Formula  System  Theory  Remark  Total electron ionization cross section at 70 eV [Å²]  Total electron ionization cross section at 100 eV [Å²]  Total electron ionization cross section at 200 eV [Å²]  Total electron ionization cross section at 500 eV [Å²]  Total electron ionization cross section at 1000 eV [Å²]
gaseous c-Si6H12  name: cyclohexasilane  binary-encounter-Bethe (BEB) theory on Hartree-Fock orbitals with an ωB97M-V threshold  not checked against measurements  23.8  21.8  15.9  8.73  5.14
gaseous SiCl3(dmae)  name: trichloro(2-dimethylaminoethoxy)silane  binary-encounter-Bethe (BEB) theory on Hartree-Fock orbitals with an ωB97M-V threshold  not checked against measurements  24.7  24.2  19.4  11.4  6.89
gaseous GeCl3(NMe2)  name: trichloro(dimethylamino)germane  binary-encounter-Bethe (BEB) theory on Hartree-Fock orbitals with an ωB97M-V threshold  not checked against measurements  18.9  18.3  14.4  8.35  5.03
gaseous SnMe3(NSi2H6)  name: (disilylamido)trimethyltin  binary-encounter-Bethe (BEB) theory on Hartree-Fock orbitals with an ωB97M-V threshold  not checked against measurements  22.4  21.3  16.3  9.31  5.57
gaseous ZrCl3(NEt2)  name: trichloro(diethylamido)zirconium  binary-encounter-Bethe (BEB) theory on Hartree-Fock orbitals with an ωB97M-V threshold  not checked against measurements; Hartree-Fock's electronic state may differ from DFT's  24.7  24.1  19.1  11.2  6.76
gaseous BiBr  name: bismuth monobromide  binary-encounter-Bethe (BEB) theory on Hartree-Fock orbitals with an ωB97M-V threshold  not checked against measurements  9.28  8.38  5.99  3.24  1.90
gaseous 4-CF3C6H4NH2  name: 4-(trifluoromethyl)aniline  binary-encounter-Bethe (BEB) theory on Hartree-Fock orbitals with an ωB97M-V threshold  not checked against measurements  17.3  17.6  14.8  9.17  5.69
gaseous RuMeF2  name: difluoro(methyl)ruthenium  binary-encounter-Bethe (BEB) theory on Hartree-Fock orbitals with an ωB97M-V threshold  not checked against measurements; Hartree-Fock's electronic state may differ from DFT's  8.60  8.94  7.85  5.02  3.15
gaseous pyridine  -  binary-encounter-Bethe (BEB) theory on Hartree-Fock orbitals with an ωB97M-V threshold  not checked against measurements  11.7  11.5  9.25  5.48  3.34
gaseous SbHF  name: fluorohydridoantimony  binary-encounter-Bethe (BEB) theory on Hartree-Fock orbitals with an ωB97M-V threshold  not checked against measurements  5.52  5.30  4.18  2.47  1.50
gaseous SiCl2(NMe3)  name: dichloro(trimethylamine)silicon  binary-encounter-Bethe (BEB) theory on Hartree-Fock orbitals with an ωB97M-V threshold  not checked against measurements  19.6  18.9  14.7  8.49  5.11
gaseous Mo(NtBu)F2  name: (tert-butylimido)difluoromolybdenum  binary-encounter-Bethe (BEB) theory on Hartree-Fock orbitals with an ωB97M-V threshold  not checked against measurements; Hartree-Fock's electronic state may differ from DFT's  17.0  17.2  14.4  8.88  5.49
gaseous PFBr  name: bromofluorophosphorus  binary-encounter-Bethe (BEB) theory on Hartree-Fock orbitals with an ωB97M-V threshold  not checked against measurements  7.78  7.50  5.90  3.46  2.09
gaseous SiCl(OMe)  name: chloro(methoxo)silicon  binary-encounter-Bethe (BEB) theory on Hartree-Fock orbitals with an ωB97M-V threshold  not checked against measurements  10.2  9.91  7.81  4.56  2.76
gaseous NiBr  name: nickel monobromide  binary-encounter-Bethe (BEB) theory on Hartree-Fock orbitals with an ωB97M-V threshold  not checked against measurements; Hartree-Fock's electronic state may differ from DFT's  7.90  7.70  6.38  4.04  2.56
gaseous ZrF3(NMe2)  name: (dimethylamido)trifluorozirconium  binary-encounter-Bethe (BEB) theory on Hartree-Fock orbitals with an ωB97M-V threshold  not checked against measurements; Hartree-Fock's electronic state may differ from DFT's  12.7  13.1  11.4  7.20  4.50